Simulation summary

| compound | case | theory | remark | nuclear quadrupole coupling constant C_Q of ¹⁷O [MHz] |
|---|---|---|---|---|
| amorphous InZnO_x (In/Zn = 2/1) | O atom (bonded to 2 In and 2 Zn; 3.95 Å from the defect) at an O vacancy holding one H (charge -1; as H on metal; the missing O was bonded to 3 In and 1 Zn; nearest metals In at 1.8 Å, In at 2.3 Å, Zn at 2.7 Å, In at 3.7 Å and In at 3.8 Å) | LAK on r2SCAN geometries | such values missed their lab check; a learned potential made the glass; it may ionize in a larger cell; metals trap two of the electrons, and in HSE06 such forms are almost never as stable as charge +1; the sign means little, as η is near 1 | 0.91 |